compound & system & method & remark & absolute energy of the slab's highest occupied level (vs. vacuum) [eV] & slab CBM vs. vacuum [eV] \\
\hline
hydroxylated monoclinic HfO2(-111), with 2.3 terminal OH and 2.3 bridging OH per nm² & full inhibitor layer of butanethiol (bound by BuSH + OH* → C4H9S* + H2O), 1.31 nm² cell, 3.8 molecules per nm² & r2SCAN+rVV10 & the full layer is unfavourable at 200 °C and 100 Pa & -5.59 & -1.86 \\
Co native oxide surface model: wurtzite CoO(0001), 5.7 OH/nm², all bridging & full inhibitor layer of trimethoxy(propyl)silane (bound by Si(nPr)(OMe)3 + H* → SiC5H13O2* + CH4O), surface cell area 1.40 nm², 2.8 molecules nm⁻² & r2SCAN+rVV10 & - & -3.48 & -2.47 \\